First-principles data

formula & space group & theory & atomic volume [Å³/atom] \\
\hline
Ru2O5 & C2/c & r²SCAN & 10.6 \\